First-principles data

1. BaCu2O2 [I41/amd], interstitial H, in the growth that favours it most: r²SCAN with HSE06 band edges formation energy with Fermi level at valence band top (charge +1) 0.47 eV, formation energy with Fermi level at valence band top (charge 0) 2.20 eV, formation energy with Fermi level at valence band top (charge -1) 4.13 eV
2. BaCaAg (100) [P2_1/c, No. 14], Ca termination above Ag: r²SCAN outer atoms move out from slab middle (Ca) -0.09 Å
3. monazite-type BiPO4 [P21/c], F on O's site, site 4e at 0.41 0.2 0.12: HSE06 transition level above valence band (+1/-1) 4.36 eV, transition level below conduction band (+1/-1) 0.97 eV
4. K2NiF4-type Sr2TiO4, O-site Cl (ClO), 4e Wyckoff site, (x, y, z) = (0, 0, 0.16): HSE06 transition level above valence band (+1/0) 3.52 eV, transition level below conduction band (+1/0) 0.00 eV